Calculated properties

Calculations on trigonal Nb3CrC2N2 (space group P3m1) (spins alternating (10-10) planes) with DFT-r2SCAN yield a net spin moment of 0.0 μB per atom.

With SCAN, we obtain for 4H-Ge (+3% shear strain between [0001] and [11-20]) a calculated band-gap energy of 0.0 eV.